monoclinic HfO$_2$, Al dopant on a Hf site, q = -1 by r2SCAN meta-GGA → ⟨q$_{Bader}$⟩ over 3 O atoms at 1.9 Å from the defect centre -1.39 e, ⟨q$_{Bader}$⟩ over 3 O atoms at 2.1 Å from the defect centre -1.42 e, atoms-in-molecules (AIM) charge of one oxygen atom 2.8 Å from the defect's center -1.31 e, atoms-in-molecules (AIM) charge of one hafnium atom 3.1 Å from the defect's center 2.64 e, atoms-in-molecules (AIM) charge of one hafnium atom 3.3 Å from the defect's center 2.64 e, ⟨q$_{Bader}$⟩ over 2 Hf atoms at 3.4 Å from the defect centre 2.65 e
low quartz (SiO$_2$), F dopant on an O site adjacent to a Si monovacancy, charge -3, atom: O with 1 Si at 1.54 Å, 1.8 Å from the defect by r2SCAN meta-GGA → ground-state partial charge on oxygen from Bader analysis -1.54 e, Bader charge difference Δq of O (defective minus pristine crystal) 0.08 e
a-Al$_2$O$_3$ (7.2 OH/nm²), surface O atom (bonded to Al, and to Si of the adsorbate; 0.1 Å below the adsorbate-free surface's top heavy atom) beside the adsorbed product of the step O-H* + SiMe3(NMe2) → O-SiMe3* + HNMe2, adsorbed at an areal density of 0.90/nm² by r²SCAN on r²SCAN+rVV10 geometries (remark: one small patch, and a learned potential made the glass; the surface is metastable, as it has a lower form; the product may have lower forms) → Bader effective charge of oxygen in the ground state -1.64 e, Bader charge of O with the core hole (hole charge included) -0.90 e
a-InGaZnO$_4$ (6.9 OH/nm²), surface O atom (bonded to 2 Zn, and to Zr of the adsorbate; accepting an H bond from O; 1.7 Å below the adsorbate-free surface's top heavy atom) beside intact adsorbed ZrCl4, adsorbed at an areal density of 0.86/nm² by r²SCAN on r²SCAN+rVV10 geometries (remark: one small patch, and a learned potential made the glass; the surface is metastable, as it has a lower form; a bond of the surface opens) → Bader effective charge of oxygen in the ground state -1.26 e, Bader charge of O with the core hole (hole charge included) -0.79 e
OH-terminated m-ZrO$_2$($\bar{1}$11) (4.5 bridging OH nm⁻²), surface O atom (bonded to 3 Zr, and to Zr of the adsorbate; 1.0 Å below the adsorbate-free surface's top heavy atom) beside the adsorbed product of the step O-Zr(NMe2)3* + H2O → O-Zr(NMe2)2(OH)* + HNMe2 (earlier: Zr(NMe2)4 binds at O-H and loses NMe2 as HNMe2), adsorbed at an areal density of 0.75/nm² by r²SCAN on r²SCAN+rVV10 geometries (remark: the product may have lower forms) → Bader effective charge of oxygen in the ground state -1.36 e, Bader charge of O with the core hole (hole charge included) -0.84 e
clean Si(100)-p(2×2) with buckled dimers, O atom (bonded to C and Ti; one of 2 alike) of intact adsorbed Ti(OMe)4, adsorbed at an areal density of 0.85/nm² by r²SCAN on r²SCAN+rVV10 geometries (remark: less sure, as electrons probably drifted into a level that the hole pulls down) → Bader charge of O with the core hole (hole charge included) -0.69 e, Bader electrons gained by the adsorbate upon core-hole creation (overestimates the charge transfer) 0.42
Ru(0001), with a quarter layer of O in hcp hollows (2×2), surface O atom (bonded to 3 Ru, and to B of the adsorbate; 0.1 Å above the adsorbate-free surface's top heavy atom) beside intact adsorbed BF3, coverage 0.99 per nm² by r²SCAN on r²SCAN+rVV10 geometries → Bader effective charge of oxygen in the ground state -1.17 e, Bader charge of O with the core hole (hole charge included) -0.81 e